Computed values

## a-Al2O3 on a-InGaZnO4, Al atom (bonded to 3 O at 1.75 to 1.78 Å and 1 N at 1.84 Å; bonded to the added N; 1.7 Å into the amorphous Al2O3 from the interface) at an O vacancy with 2 N in place of 2 O beside it (charge +2; 0.6 Å into the amorphous Al2O3 from the interface) in a stack
r2SCAN ΔSCF on HSE06 geometries results
remark: atoms' shifts narrowly missed their lab check; one small model of the interface; includes a wider rearrangement of the stack; an unsure alignment; atoms move off their sites; the frozen core made Al's shifts 12% off in test molecules
core-level Al 2p binding-energy shift (relative to the same atom without the defect): -0.14 eV

## rhombohedral lanthanum aluminium oxide in R-3c, #167, Cu_Al center, charge +2, atom: Al with 6 O at 1.86 to 1.99 Å, 3.9 Å from the defect
HSE06 ΔSCF on r2SCAN geometries results
remark: such values missed their lab check, which had only other elements; the ground state's spin is unsure; less sure, as charge may have moved towards the hole
core-level Al 2p binding-energy shift (relative to the perfect crystal): 0.29 eV

## Mo(110)/a-Al2O3/Mo(110) stack with 6.2 extra O atoms per nm², Al atom (bonded to 5 O at 1.81 to 1.94 Å; bonded to the added O; 2.6 Å into the amorphous Al2O3 from the electrode's outer plane) at interstitial O (1.1 Å outside the electrode's outer plane) in a stack
LAK ΔSCF on r2SCAN geometries results
remark: atoms' shifts narrowly missed their lab check; one small model of the interface; the stack has a lower, rebuilt form; the shift's zero is unsure by a few tenths of an eV; the frozen core made Al's shifts 12% off in test molecules
core-level Al 2p binding-energy shift (relative to the mean line 3 to 5.5 Å from the metal in the amorphous Al2O3 without the defect): -0.28 eV

## β-gallium sesquioxide, Al_Ga–Mg_Ga complex, charge -1, on the Ga site with 6 O at 1.94 to 2.08 Å, atom: Al with 6 O at 1.83 to 2.04 Å, part of the defect
r2SCAN ΔSCF results
remark: such values missed their lab check, which had only other elements
core-level Al 2p binding-energy shift (relative to Al on Ga's site at charge 0): -0.52 eV
initial-state part of the Al 2p shift (relative to Al on Ga's site at charge 0): -0.53 eV
final-state (screening) part of the Al 2p shift (relative to Al on Ga's site at charge 0): 0.01 eV

## magnesium monoxide, Al_Mg–Va_O complex, charge +1, atom: Al with 5 O at 1.94 to 1.98 Å, part of the defect
HSE06 ΔSCF on r2SCAN geometries results
remark: such values missed their lab check, which had only other elements
core-level Al 2p binding-energy shift (relative to Al on Mg's site at charge +1): -0.59 eV

## 4H-carborundum, Al_Si–Ti_Si complex, 4H polytype, charge -1, on the Si site with 4 C at 1.89 to 1.90 Å and the Si site with 4 C at 1.88 to 1.89 Å, atom: Al with 4 C at 1.97 to 1.98 Å, part of the defect
r2SCAN ΔSCF results
remark: such values missed their lab check, which had only other elements
core-level Al 2p binding-energy shift (relative to Al on Si's site at charge -1): 0.08 eV
initial-state part of the Al 2p shift (relative to Al on Si's site at charge -1): 0.12 eV
final-state (screening) part of the Al 2p shift (relative to Al on Si's site at charge -1): -0.04 eV

## a-ZrO2 on a-Al2O3, Al atom (bonded to 4 O at 1.76 to 1.82 Å; 2.7 Å from the defect's centre; 3.1 Å into the amorphous Al2O3 from the interface) at an O vacancy (charge +2; 4.2 Å into the amorphous Al2O3 from the interface) in a stack
HSE06 ΔSCF results
remark: atoms' shifts narrowly missed their lab check; one small model of the interface; includes a wider rearrangement of the stack; the frozen core made Al's shifts 12% off in test molecules
core-level Al 2p binding-energy shift (relative to the same atom without the defect): 0.59 eV

## alpha-aluminum(III) oxide in R-3c, #167, Ga_Al–Va_O complex, charge -2, atom: Al with 5 O at 1.87 to 2.11 Å and 1 Ga at 2.33 Å, 2.3 Å from the defect
HSE06 ΔSCF on r2SCAN geometries results
remark: such values missed their lab check, which had only other elements
core-level Al 2p binding-energy shift (relative to the perfect crystal): -2.59 eV

## a-Al2O3/bixbyite In2O3(001), Al atom (bonded to 4 O at 1.72 to 1.90 Å and 1 Cl at 2.43 Å; bonded to the added Cl; 0.8 Å into the amorphous Al2O3 from the interface) at an O vacancy with added Cl (charge +1; 2.1 Å into the amorphous Al2O3 from the interface) in a stack
r2SCAN ΔSCF on HSE06 geometries results
remark: atoms' shifts narrowly missed their lab check; one small model of the interface; includes a wider rearrangement of the stack; the frozen core made Al's shifts 12% off in test molecules
core-level Al 2p binding-energy shift (relative to the same atom without the defect): 0.55 eV

## amorphous Al2O3 on amorphous InGaZn4O7, Al atom (bonded to 5 O at 1.75 to 2.01 Å; 3.0 Å from the defect's centre; 3.1 Å into the amorphous Al2O3 from the interface) at an O vacancy with added S (charge +6; 0.9 Å into the amorphous Al2O3 from the interface) in a stack
PBEsol ΔSCF on HSE06 geometries results
remark: atoms' shifts narrowly missed their lab check; one small model of the interface; includes a wider rearrangement of the stack; an unsure alignment; atoms move off their sites; the passivant doesn't stay bonded at the defect; the frozen core made Al's shifts 12% off in test molecules
core-level Al 2p binding-energy shift (relative to the mean line inside the amorphous Al2O3 without the defect): 1.48 eV
initial-state part of the Al 2p shift (relative to the mean line inside the amorphous Al2O3 without the defect): 1.65 eV
final-state (screening) part of the Al 2p shift (relative to the mean line inside the amorphous Al2O3 without the defect): -0.17 eV

## Al2O3 on As-terminated In0.5Ga0.5As(001), Al atom (bonded to 1 F at 1.77 Å, 4 O at 1.94 to 2.29 Å and 1 As at 2.58 Å; bonded to the added F; 1.3 Å into the amorphous Al2O3 from the interface) at an As dangling bond (backed by one Al, one Ga and one In) with added F (charge -2; 0.1 Å into the In0.5Ga0.5As from the interface) in a stack
PBEsol ΔSCF on HSE06 geometries results
remark: atoms' shifts narrowly missed their lab check; one small model of the interface; the alloy is an ordered stand-in; the passivant doesn't stay bonded at the defect; the defect has rebonded away from its first site; the frozen core made Al's shifts 12% off in test molecules
core-level Al 2p binding-energy shift (relative to the mean line inside the amorphous Al2O3 without the defect): -0.90 eV
initial-state part of the Al 2p shift (relative to the mean line inside the amorphous Al2O3 without the defect): -0.11 eV
final-state (screening) part of the Al 2p shift (relative to the mean line inside the amorphous Al2O3 without the defect): -0.79 eV

## cubic yttrium sesquioxide, Al_Y–O_i complex, charge -2, on the Y site with 6 O at 2.25 to 2.33 Å, atom: Al with 4 O at 1.75 to 1.83 Å, part of the defect
HSE06 ΔSCF on r2SCAN geometries results
remark: such values missed their lab check, which had only other elements
core-level Al 2p binding-energy shift (relative to Al on Y's site at charge 0): -0.90 eV

## Al2O3-on-Al0.25Ga0.75N heterostructure with (0001) substrate orientation, Al atom (bonded to 3 N at 1.80 to 1.82 Å; 2.4 Å from the defect's centre; 3.3 Å into the Al0.25Ga0.75N from the interface at the Ga face (0001) of Al0.25Ga0.75N) at an N vacancy (charge +3; 4.0 Å into the Al0.25Ga0.75N from the interface at the Ga face (0001) of Al0.25Ga0.75N) in a stack
HSE06 ΔSCF results
remark: atoms' shifts narrowly missed their lab check; one small model of the interface; the glass has partly ordered; the frozen core made Al's shifts 12% off in test molecules
core-level Al 2p binding-energy shift (relative to the mean line inside the Al0.25Ga0.75N without the defect): 1.98 eV

## monoclinic HfO2(001) film with Ti3AlC(001) top and bottom electrodes, Al atom (bonded to 1 O at 1.87 Å and 7 Ti at 2.74 to 3.10 Å; 3.2 Å from the defect's centre; in the electrode's outer plane) at La on Ti's site (0.5 Å outside the electrode's outer plane) in a stack
r2SCAN ΔSCF results
remark: atoms' shifts narrowly missed their lab check; one small model of the interface; atoms move off their sites; the stack's own moments are left out; the frozen core made Al's shifts 12% off in test molecules
core-level Al 2p binding-energy shift (relative to the same atom without the defect): -0.23 eV

## m-hafnium(IV) oxide, Al_Hf–Nb_Hf complex, charge 0, atom: Al with 6 O at 1.85 to 2.07 Å, part of the defect
r2SCAN ΔSCF results
remark: such values missed their lab check, which had only other elements
core-level Al 2p binding-energy shift (relative to Al on Hf's site at charge -1): 0.13 eV
initial-state part of the Al 2p shift (relative to Al on Hf's site at charge -1): 0.14 eV
final-state (screening) part of the Al 2p shift (relative to Al on Hf's site at charge -1): -0.01 eV

## aluminium nitride, C_N–Y_Al complex, charge +3, atom: Al with 4 N at 1.81 to 2.28 Å and 1 C at 1.99 Å, 2.0 Å from the defect
r2SCAN ΔSCF results
remark: such values missed their lab check, which had only other elements; an unsure alignment
core-level Al 2p binding-energy shift (relative to the perfect crystal): 1.65 eV
initial-state part of the Al 2p shift (relative to the perfect crystal): 1.80 eV

## Al2O3-covered 4H-SiC(0001), Al atom (bonded to 5 O at 1.84 to 1.98 Å; 3.0 Å from the defect's centre; 1.7 Å into the amorphous Al2O3 from the interface at the Si face (0001) of 4H-SiC) at interstitial H (charge +1; 1.2 Å into the amorphous Al2O3 from the interface at the Si face (0001) of 4H-SiC) in a stack
HSE06 ΔSCF results
remark: atoms' shifts narrowly missed their lab check; one small model of the interface; the frozen core made Al's shifts 12% off in test molecules
core-level Al 2p binding-energy shift (relative to the mean line inside the amorphous Al2O3 without the defect): 0.33 eV

## hexagonal lanthanum sesquioxide, Al_La–Va_O complex, charge 0, on the O site with 4 La at 2.37 to 2.45 Å, atom: Al with 3 O at 1.84 to 1.86 Å, part of the defect
r2SCAN ΔSCF results
remark: such values missed their lab check, which had only other elements
core-level Al 2p binding-energy shift (relative to Al on La's site at charge 0): -0.91 eV
initial-state part of the Al 2p shift (relative to Al on La's site at charge 0): -0.08 eV
final-state (screening) part of the Al 2p shift (relative to Al on La's site at charge 0): -0.83 eV

## HfSiO4 in I41/amd, Al on Si's site next to a vacancy of O, charge +1, atom: Al with 4 O at 1.71 to 1.99 Å, part of the defect
PBEsol ΔSCF on r2SCAN geometries results
remark: such values missed their lab check, which had only other elements
core-level Al 2p binding-energy shift (relative to Al on Si's site at charge -1): 1.36 eV

## a-Al2O3 on a-In3GaZn2O8, Al atom (bonded to 5 O at 1.85 to 1.93 Å; 2.3 Å from the defect's centre; 0.7 Å into the amorphous Al2O3 from the interface) at an O vacancy (charge 0; 0.4 Å into the amorphous Al2O3 from the interface) in a stack
HSE06 ΔSCF results
remark: atoms' shifts narrowly missed their lab check; one small model of the interface; the frozen core made Al's shifts 12% off in test molecules
core-level Al 2p binding-energy shift (relative to the mean line inside the amorphous Al2O3 without the defect): 0.51 eV

## amorphous Al2O3 between TaN(001) electrodes with 4.8 more O per nm², Al atom (bonded to 5 O at 1.93 to 2.13 Å and 1 C at 1.94 Å; bonded to the added C; 4.0 Å into the amorphous Al2O3 from the electrode's outer plane) at C on O's site (2.1 Å into the amorphous Al2O3 from the electrode's outer plane) in a stack
PBEsol ΔSCF on r2SCAN geometries results
remark: atoms' shifts narrowly missed their lab check; one small model of the interface; the stack has a lower, rebuilt form; the shift's zero is unsure by a few tenths of an eV; the frozen core made Al's shifts 12% off in test molecules
core-level Al 2p binding-energy shift (relative to the mean line 3 to 5.5 Å from the metal in the amorphous Al2O3 without the defect): -0.85 eV
initial-state part of the Al 2p shift (relative to the mean line 3 to 5.5 Å from the metal in the amorphous Al2O3 without the defect): -0.44 eV
final-state (screening) part of the Al 2p shift (relative to the mean line 3 to 5.5 Å from the metal in the amorphous Al2O3 without the defect): -0.41 eV

## pseudomorphic Al0.25Ga0.75As layer on a GaAs(001) substrate, Al atom (bonded to 1 Ga at 2.41 Å and 3 As at 2.46 Å; bonded to the added Ga; 3.5 Å into the Al0.25Ga0.75As from the interface) at Ga on As's site (charge -1; spin moment 1 μB; 4.9 Å into the Al0.25Ga0.75As from the interface) in a stack
r2SCAN ΔSCF on HSE06 geometries results
remark: atoms' shifts narrowly missed their lab check; one small model of the interface; the alloy is an ordered stand-in; the mean of any spin-split line; not converged with the cell's size; the frozen core made Al's shifts 12% off in test molecules
core-level Al 2p binding-energy shift (relative to the same atom without the defect): -1.05 eV

## h-BN in P63/mmc, Al on B's site next to C on B's site, at the measured lattice, charge +1, atom: Al with 4 N at 1.74 to 2.04 Å, part of the defect
PBEsol ΔSCF on r2SCAN geometries results
remark: such values missed their lab check, which had only other elements
core-level Al 2p binding-energy shift (relative to Al on B's site at charge 0): 1.25 eV

## pseudomorphic Al0.25Ga0.75N layer on a GaN(0001) substrate, Al atom (bonded to 4 N at 1.84 to 2.21 Å; 2.7 Å from the defect's centre; 0.8 Å into the Al0.25Ga0.75N from the interface at the Ga face (0001) of GaN) at an N vacancy (charge +3; 3.5 Å into the Al0.25Ga0.75N from the interface at the Ga face (0001) of GaN) in a stack
r2SCAN ΔSCF on HSE06 geometries results
remark: atoms' shifts narrowly missed their lab check; one small model of the interface; the alloy is an ordered stand-in; the frozen core made Al's shifts 12% off in test molecules
core-level Al 2p binding-energy shift (relative to the mean line inside the Al0.25Ga0.75N without the defect): 1.54 eV